Computed values

am-HfO₂ with 6.7 F per nm² of surface, top Hf atom (originally bonded to 5 F and 1 O) carrying 3 Cl (the surface has 3 F fewer), 1.19 nm² surface cell
functional: r²SCAN+rVV10
remark: a state may be metastable; one patch of a glass that a learned potential made; the surface is metastable, as it has a lower form
Bader charge of the Hf atom: 2.69 e
net Bader charge of all ligands: -2.00 e
outward displacement of the Hf atom: 0.20 Å
shortest hafnium–surface bond length: 2.00 Å
no. of Hf-surface bonds left: 4

HfF4(100) with one added HfF4 unit, added Hf atom (originally bonded to 6 F) carrying 1 C2H5 (the surface has 1 F fewer), 1.52 nm² cell
functional: r²SCAN+rVV10
Bader charge of the Hf atom: 2.71 e
net Bader charge of all ligands: -0.44 e
outward displacement of the Hf atom: -0.01 Å
shortest hafnium–surface bond length: 2.05 Å
no. of Hf-surface bonds left: 4

amorphous HfF₄ (a-HfF₄), top Hf atom (originally bonded to 6 F) carrying 1 C2H5 (the surface has 1 F fewer), 1.39 nm² surface cell
functional: r²SCAN+rVV10
remark: one site of one small amorphous model
Bader charge of the Hf atom: 2.73 e
net Bader charge of all ligands: -0.47 e
outward displacement of the Hf atom: 0.06 Å
shortest hafnium–surface bond length: 2.06 Å
no. of Hf-surface bonds left: 4

Al₇BN₈ (Cm), point defect Hf_B, chemically ordered alloy
functional: r2SCAN
net atomic charge of Hf from Bader analysis, defect charge state +1: 2.37 e